Calculated properties

B3PW91 gives CsRbInBiI6 (space group F-43m) (remark: doubtful: it includes the strain energy of another functional's geometry) an energy of mixing from Cs2InBiI6 and Rb2InBiI6 in the Fm-3m structure of -0.055 meV/atom.